With r2SCAN+rVV10, we obtain for Hg2Tl7 in P-3m1 a shear modulus μ of 6 GPa and a tensile modulus of 18 GPa.

With RPBE, we obtain for CrV2Te3(11-20) in P6_3/mcm an adsorption energy of atomic hydrogen at the GGA-RPBE level of -0.23 eV.